crystal & system & functional & remark & result \\
\hline
a-InGaZnO₄ (low density, 4.75 g/cc) & Ga atom (bonded to 4 O at 1.82 to 1.85 Å), melt-quench model no. 6, without defects & r²SCAN with semicore states & such values missed their lab check; a learned potential made the glass & ⁷¹Ga NMR quadrupolar coupling parameter C_Q 11.4 MHz \\
amorphous phase of In-Ga-Zn-O with 1:4:1 cation stoichiometry & Ga atom (neighbours O at 1.83, 1.85 and 1.86 Å; H at 1.70 Å; nearest metal Ga at 2.99 Å; 1.7 Å from the defect) at an O vacancy holding one H (charge +1; as H on metal; the missing O was bonded to 1 In and 2 Ga; nearest metals Ga at 1.7 Å, Ga at 1.9 Å, In at 2.2 Å, Ga at 3.4 Å and In at 3.4 Å) & LAK on r²SCAN geometries & such values missed their lab check; a learned potential made the glass & ⁷¹Ga NMR quadrupolar coupling parameter C_Q -25.8 MHz; asymmetry η_Q of the quadrupole coupling tensor 0.69 \\
indium gallium oxide (amorphous, 1 In per 5 Ga) & Ga atom (bonded to 4 O at 1.82 to 1.89 Å), melt-quench model no. 1, without defects & HSE06 on r²SCAN geometries & such values missed their lab check; a learned potential made the glass & ⁷¹Ga NMR quadrupolar coupling parameter C_Q -15.7 MHz \\
amorphous phase of In-Ga-Zn-O with 1:3:2 cation stoichiometry & Ga atom (bonded to 4 O; 3.78 Å from the defect) at interstitial H (charge +1; as a hydroxyl; nearest metals Ga at 2.5 Å, Zn at 2.7 Å, In at 2.8 Å, Ga at 3.4 Å and Ga at 3.4 Å) & r2SCAN meta-GGA & such values missed their lab check; a learned potential made the glass & ⁷¹Ga NMR quadrupolar coupling parameter C_Q -11.4 MHz; asymmetry η_Q of the quadrupole coupling tensor 0.55 \\
amorphous Ga-Zn oxide (Ga:Zn = 2:1) & Ga atom (bonded to 4 O; 2.36 Å from the defect) at an O vacancy holding one H (charge -1; as H on metal; the missing O was bonded to 3 Ga; nearest metals Ga at 1.8 Å, Ga at 2.4 Å, Ga at 2.5 Å, Ga at 2.6 Å and Zn at 3.0 Å) & HSE06 on r²SCAN geometries & such values missed their lab check; a learned potential made the glass; metals trap two of the electrons, and in HSE06 such forms are almost never as stable as charge +1 & ⁷¹Ga NMR quadrupolar coupling parameter C_Q 28.1 MHz \\
amorphous In-Ga oxide (In:Ga = 1:2) & Ga atom (bonded to 4 O; 3.70 Å from the defect) at an O vacancy holding one H (charge +1; as H on metal; the missing O was bonded to 1 In and 2 Ga; nearest metals Ga at 1.9 Å, Ga at 2.0 Å, In at 2.3 Å, In at 3.3 Å and Ga at 3.5 Å) & HSE06 on r²SCAN geometries & such values missed their lab check; a learned potential made the glass & ⁷¹Ga NMR quadrupolar coupling parameter C_Q -14.6 MHz \\
amorphous Ga₂O₃ & Ga atom (bonded to 5 O; 3.92 Å from the defect) at interstitial H (charge -1; as a hydroxyl; nearest metals Ga at 2.4 Å, Ga at 2.5 Å, Ga at 2.5 Å, Ga at 2.6 Å and Ga at 2.9 Å) & LAK on r²SCAN geometries & such values missed their lab check; a learned potential made the glass; metals trap two of the electrons, and in HSE06 such forms are almost never as stable as charge +1; the sign means little, as η is near 1 & ⁷¹Ga NMR quadrupolar coupling parameter C_Q -14.3 MHz \\
amorphous phase of In-Ga-Zn-O with 2:2:1 cation stoichiometry & Ga atom (bonded to 4 O at 1.81 to 1.86 Å), melt-quench model no. 1, without defects & r²SCAN with semicore states & such values missed their lab check; a learned potential made the glass; the sign means little, as η is near 1 & ⁷¹Ga NMR quadrupolar coupling parameter C_Q 19.6 MHz \\
amorphous phase of In-Ga-Zn-O with 3:1:1 cation stoichiometry & Ga atom (bonded to 4 O; 3.23 Å from the defect) at interstitial H (charge -1; as H on metal; nearest metals In at 1.9 Å, In at 1.9 Å, Ga at 2.7 Å, Zn at 3.0 Å and Zn at 3.0 Å) & LAK on r²SCAN geometries & such values missed their lab check; a learned potential made the glass; usually not the lowest form at this charge; includes a lasting rearrangement of the glass & ⁷¹Ga NMR quadrupolar coupling parameter C_Q -19.6 MHz \\
gallium zinc oxide (amorphous, 1 Ga per 1 Zn) & Ga atom (bonded to 4 O; 3.85 Å from the defect) at an O vacancy (charge 0; the missing O was bonded to 3 Ga; nearest metals Ga at 1.5 Å, Ga at 1.7 Å, Ga at 2.7 Å, Zn at 3.1 Å and Zn at 3.2 Å) & LAK on r²SCAN geometries & such values missed their lab check; a learned potential made the glass; the sign means little, as η is near 1 & ⁷¹Ga NMR quadrupolar coupling parameter C_Q 15.1 MHz \\
indium gallium oxide (amorphous, 1 In per 1 Ga) & Ga atom (bonded to 4 O at 1.86 to 1.90 Å), melt-quench model no. 2, without defects & HSE06 on r²SCAN geometries & such values missed their lab check; a learned potential made the glass & ⁷¹Ga NMR quadrupolar coupling parameter C_Q -10.6 MHz \\
indium gallium oxide (amorphous, 3 In per 1 Ga) & Ga atom (bonded to 5 O; to 4 O without the defect; 3.59 Å from the defect) at an O vacancy holding one H (charge -1; as H on metal; the missing O was bonded to 2 In and 1 Ga; nearest metals In at 2.0 Å, In at 2.0 Å, In at 3.4 Å, In at 3.4 Å and In at 3.5 Å) & LAK on r²SCAN geometries & such values missed their lab check; a learned potential made the glass; metals trap two of the electrons, and in HSE06 such forms are almost never as stable as charge +1 & ⁷¹Ga NMR quadrupolar coupling parameter C_Q -5.5 MHz \\